{"compound": "amorphous InGaZnO4 (cooled at 270 K/ps)", "system": "Zn atom (bonded to 5 O at 1.97 to 2.26 Å), defect-free, quenched sample 8", "method": "r²SCAN with semicore states", "remark": "such values missed their lab check; a learned potential made the glass", "C_Q (e²qQ/h) of ⁶⁷Zn [MHz]": 20.1}